[DFT-r2SCAN] BaAg₂Au₃ in #63: L* value = 82, redness (a*) = -3, CIELAB yellow-blue coordinate b* = 8, C* (CIELAB color) = 8
[r2SCAN shifted to the HSE06 gap] CsK₄ReO₆ in #12: zero-frequency electronic refractive index = 1.93, optical permittivity ε_opt = 3.73, RI at 589 nm = 2.01, optical birefringence (λ → ∞) = 0.052, birefringence Δn at 589 nm = 0.066, Abbe coefficient = 16
[DFT-r2SCAN] LaGa₂Al₂ in #129: ħω_p = 4.41 eV, r.m.s. Fermi speed = 6.36 ×10⁵ m/s, product of electrical resistivity ρ and carrier mean free path λ = 17.8 ×10⁻¹⁶ Ω m², plasma frequency along the direction where it is lowest = 3.95 eV, maximum plasma frequency = 4.62 eV, product of resistivity and electron mean free path along the most favourable axis = 17.1 ×10⁻¹⁶ Ω m²
[r2SCAN+U] MgMnF₆ in #163: average Mg Bader charge = 1.81 e, average Mn Bader charge = 2.31 e, average F Bader charge = -0.69 e
[r2SCAN+U] Cs2U3(HPO3)4(PO4)2 in C2/m: electron DOS effective mass = 12 m_0, Nc at room temperature = 1e+21 cm^-3, gap to the next-higher conduction band in the same spin channel = 0.00 eV, opposite-spin CB edge relative to the overall CB minimum = 0.75 eV, density of states effective mass of holes = 16 m_0, valence band effective density of states Nv at room temperature = 1.6e+21 cm^-3
[DFT-r2SCAN] Hf5In3P in P63/mcm: reflectance at a wavelength of 450 nm = 46 %, reflectance at a wavelength of 550 nm = 49 %, reflectance at a wavelength of 633 nm = 52 %, reflectance at a wavelength of 650 nm = 52 %
[DFT-r2SCAN] Ca₂YAgAu₂In₃ in #38: 5s orbital population per In atom (occupied states) = 1.4, occupied In 5s band centre relative to EF = -5.57 eV, 5p orbital population per In atom (occupied states) = 2.6, occupied In 5p band centre relative to EF = -2.35 eV
[r2SCAN shifted to the HSE06 gap] K₂NaH₃ in #164: zero-frequency electronic refractive index = 1.61, optical permittivity ε_opt = 2.59, RI at 589 nm = 1.66, optical birefringence (λ → ∞) = 0.005, birefringence Δn at 589 nm = 0.007, Abbe coefficient = 18